Within r2SCAN, Ge on the P site (Ge_P) (site 3 of 5) in GaAl₅P₅As (Pm) (1 in 10) is found to have a cell parameter a of 6.694 angstrom, a lattice parameter b of 3.921 angstrom, a lattice constant c of 9.667 angstrom, a ⟨d⟩ from the doped site to its 4 NNs of 2.452 angstrom and a relative change in mean atomic volume of 1.281 %.